Computed values

We ran r2SCAN on KLiCu2Cl4 [No. 23] and found that its hole mass (harmonic mean over directions) is 1.262 m_e.

We ran MGGAC on K2RbTlCd2Si2S8 [No. 16] and found that its hole mass (harmonic mean over directions) is 1.767 m_e.